First-principles data

According to CCSD(T)//ωB97X-D3(BJ), the reaction AsO2Cl(g) + e⁻ → AsO2⁺(g) + Cl(g) + 2e⁻ (remark: not checked against measurements) has a 0 K thermochemical threshold energy of 13.31 eV.

At the rev-vdW-DF2//r²SCAN+rVV10 level, (cyclopentadienyl)tris(dimethylamido)hafnium adsorbed on a full inhibitor layer of hexafluoroacetylacetone (enol) (bound by Hhfac → C5HO2F6* + ½ H2; 2.5 per nm²) on bare Ru(0001) slab (in-plane cell area 1.57 nm²) (remark: not checked against measurements) shows an energy of molecular adsorption, with negative values meaning bound of -0.70 eV.

At the DFT-HSE06 level, the Al-N pair (Al_Hf–N_O) in monoclinic hafnium dioxide (charge +1, spin 1/2, on the O site with 3 Hf at a mean 2.08 Å, about C1 symmetry, nucleus: Hf with 7 O at 2.03 to 2.27 Å, 4.38 Å from the atom with the most spin) (remark: this charge is never the stable one; the isotropic part lacks core polarization) shows a smallest-magnitude principal value of the ¹⁷⁷Hf hyperfine tensor of 3.37 MHz, a ¹⁷⁷Hf A-tensor eigenvalue of intermediate magnitude of 3.46 MHz and a principal component of A(¹⁷⁷Hf) with the largest absolute value of 4.58 MHz.

According to transition-state theory on rev-vdW-DF2//r²SCAN+rVV10, the reaction O-H* + HfCpCl3 → O-Hf(C5H5)Cl2* + HCl (HfCpCl3 = trichloro(cyclopentadienyl)hafnium) on a-SiO2 (4.1 OH/nm²) (supercell area 1.45 nm², p_gas = 10 Pa) (remark: this method missed its lab check on sticking probabilities; a lower path may exist; one patch of a glass that a learned potential made; the slab has a lower form) has a common logarithm of the net per-site reaction rate in s⁻¹ at 150 °C, competition from other reactions ignored of 1.9, a common logarithm of the net per-site reaction rate in s⁻¹ at 250 °C, competition from other reactions ignored of 1.0, a common logarithm of the net per-site reaction rate in s⁻¹ at 350 °C, competition from other reactions ignored of 0.5 and a common logarithm of the net per-site reaction rate in s⁻¹ at 450 °C, competition from other reactions ignored of 0.1.

At the r²SCAN + harmonic transition-state theory level, an O vacancy near the interface of amorphous Al2O3 on amorphous In3GaZn2O8 (6.6 Å into the amorphous In3GaZn2O8 from interface 2, total charge 0, reaction: the O vacancy + H2 → 2 H on its cations) (remark: one path at one site in one model; the H2 is bound to the site; an end point may not be fully relaxed; more than one step, with one saddle converged; only H's modes are counted; no tunnelling; not checked against measurements) shows a hydrogen/deuterium rate ratio of the back reaction at 125 °C of 2.1 and a hydrogen/deuterium rate ratio of the back reaction at 400 °C of 1.7.

According to ωB97M-V/SMD//B3LYP-D4, the first transition state in the aqueous cleavage of the Si-O bond of Si(OSiH3)(OH)2-OSiH3 (a cluster model of SiO2) by HO2⁻ (keeping its O-O bond) (3 further explicit waters, etchant at 1 mol/L, associative path; at this point: Si-O forms) has a bond order (Wiberg) of the Si–O linkage to the departing fragment of 0.68, an IAO charge on the central Si atom of 1.88 e, a leaving O atom charge (IAO) of -1.02 e and a WBI of the forming Si–O bond of 0.20.

According to ωB97M-V/SMD//B3LYP-D4 with no outer waters, the uncharged aqueous species [Pd(C3H2O4)(H2O)2] (square planar, singlet, ligand bound by 2 carboxyl O; ligand, in any protonation state: malonate) has a WBI of the Pd–O bond to the ligand's carboxyl group of 0.43 and a Wiberg bond index for Pd–O(aqua) of 0.26.

According to B2GP-PLYP-D3(BJ)//ωB97X-D3(BJ), gas-phase MgS homolysis to Mg and S (remark: not checked against measurements) has a bond dissociation energy at 0 K of 2.08 eV.